First-principles data

## MoHS (R3m)
r²SCAN results
density: 4.86 g/cm³
energy above competing phases: 340 meV/atom
cohesive energy: 3.79 eV/atom
states at Fermi level: 0.45 per eV per atom

## MgFeGeP3O12 (R3c)
r2SCAN+U results
density: 3.48 g/cm³
energy above competing phases: 28 meV/atom

## LaB3O6 (C2/c)
r²SCAN results
density: 4.20 g/cm³
energy above competing phases: 7 meV/atom
cohesive energy: 6.93 eV/atom
lab value: density = 4.18 g/cm³ (monoclinic, single crystal)

## ZnIn5O8 (zinc indium oxide) (F-43m)
r2SCAN+rVV10 results
density: 6.83 g/cm³
energy above competing phases: 68 meV/atom
cohesive energy: 4.45 eV/atom
states at Fermi level: 0.08 per eV per atom

## RuPo2 (Pnnm)
r²SCAN results
density: 11.07 g/cm³
cohesive energy: 3.60 eV/atom

## Zr4InB7 (P-3m1)
GGA-PBEsol results
density: 6.61 g/cm³
states at Fermi level: 0.30 per eV per atom

## Mo4Ta2C3N3 (P-62m)
r²SCAN results
density: 10.90 g/cm³
energy above competing phases: 44 meV/atom
cohesive energy: 6.91 eV/atom
states at Fermi level: 0.16 per eV per atom

## MgKHF2 (P-3m1)
r2SCAN+rVV10 results
density: 2.73 g/cm³
energy above competing phases: 9 meV/atom
cohesive energy: 3.90 eV/atom

## Ta7B8S8 (P3m1)
r²SCAN results
density: 7.92 g/cm³
cohesive energy: 6.44 eV/atom
states at Fermi level: 0.127 per eV per atom

## Mg3VO4 (magnesium vanadium oxide) (Cmmm)
r2SCAN+U results
density: 4.10 g/cm³
energy above competing phases: 6 meV/atom

## TlTiVO5 (thallium titanium vanadium oxide) (P2_12_12_1)
r2SCAN+U results
density: 5.92 g/cm³
energy above competing phases: 30 meV/atom

## CuPdTe2 (copper palladium telluride) (P-3m1)
GGA-PBEsol results
density: 8.66 g/cm³
energy above competing phases: 65 meV/atom
states at Fermi level: 0.44 per eV per atom

## Nb2VGe2 (P4/mbm)
r²SCAN results
density: 7.93 g/cm³
energy above competing phases: 77 meV/atom
cohesive energy: 5.49 eV/atom
states at Fermi level: 0.41 per eV per atom

## Cu2BeO2 (copper beryllium oxide) (I4/mmm)
r²SCAN results
density: 4.32 g/cm³
energy above competing phases: 129 meV/atom

## Mg3ScO4 (magnesium scandium oxide) (Pm-3m)
r²SCAN results
density: 3.74 g/cm³
energy above competing phases: 229 meV/atom
cohesive energy: 5.40 eV/atom
states at Fermi level: 0.26 per eV per atom

## LiGa2TaN4 (Pc)
r²SCAN results
density: 6.63 g/cm³
energy above competing phases: 100 meV/atom
cohesive energy: 5.16 eV/atom

## LuMgHf2N4 (lutetium magnesium hafnium nitride) (Imma)
r²SCAN results
density: 10.78 g/cm³
energy above competing phases: 21 meV/atom
cohesive energy: 6.58 eV/atom
states at Fermi level: 0.14 per eV per atom

## Ga4As3N (P-43m)
r²SCAN results
density: 5.54 g/cm³
energy above competing phases: 221 meV/atom
cohesive energy: 3.38 eV/atom
states at Fermi level: 0.05 per eV per atom

## Zr2P4O13S (C2)
r2SCAN+rVV10 results
density: 3.06 g/cm³
energy above competing phases: 126 meV/atom
cohesive energy: 5.92 eV/atom

## ThRu3C (Pm-3m)
r2SCAN+rVV10 results
density: 12.29 g/cm³
energy above competing phases: -47 meV/atom
cohesive energy: 7.14 eV/atom
states at Fermi level: 0.37 per eV per atom

## Ta2NbRu3 intermetallic (Pmma)
r²SCAN results
density: 13.33 g/cm³
energy above competing phases: 47 meV/atom
cohesive energy: 7.22 eV/atom
states at Fermi level: 0.51 per eV per atom

## Sb2S3 (R-3m)
rev-vdW-DF2 results
density: 4.62 g/cm³
energy above competing phases: 44 meV/atom
lab value: Sb2S3 (orthorhombic, Pnma): density = 4.6 g/cm³

## sodium auride (NaAu) (P6_3/mmc)
r2SCAN+rVV10 results
density: 7.42 g/cm³
energy above competing phases: 74 meV/atom
cohesive energy: 2.70 eV/atom
states at Fermi level: 0.27 per eV per atom

## PbHfV2O8 (lead hafnium vanadium oxide) (P2_1/c)
r2SCAN+U results
density: 7.06 g/cm³

## TlCuO (thallium copper oxide) (Pnma)
r2SCAN+U results
density: 7.87 g/cm³
energy above competing phases: 40 meV/atom

## Li16Cu5Al11 (F-43m)
r²SCAN results
density: 2.58 g/cm³
energy above competing phases: 46 meV/atom
cohesive energy: 2.80 eV/atom
states at Fermi level: 0.23 per eV per atom

## RbNi2F6 (rubidium nickel fluoride) (Fd-3m)
r²SCAN results
density: 4.17 g/cm³
energy above competing phases: -5 meV/atom
cohesive energy: 4.06 eV/atom
states at Fermi level: 0.17 per eV per atom

## AlCu3GeS5 (P2_1)
r²SCAN results
density: 4.08 g/cm³
energy above competing phases: 38 meV/atom
cohesive energy: 3.99 eV/atom

## technetium ditelluride (TcTe2) (C2/m)
vdW-DF3-opt2 results
density: 7.94 g/cm³
energy above competing phases: 82 meV/atom
states at Fermi level: 0.34 per eV per atom
lab value: TcTe2 (monoclinic): density = 7.89 g/cm³ (calculated from lattice constants)

## Cr12O17S (P2/c)
r2SCAN+U results
density: 5.09 g/cm³
energy above competing phases: 55 meV/atom

## SrTa4O8 (strontium tantalum oxide) (R3m)
r²SCAN results
density: 8.20 g/cm³
energy above competing phases: 337 meV/atom
cohesive energy: 6.95 eV/atom
states at Fermi level: 0.17 per eV per atom

## BeMg4Si10O25 (Cmme)
r²SCAN results
density: 2.32 g/cm³
energy above competing phases: 38 meV/atom
cohesive energy: 6.21 eV/atom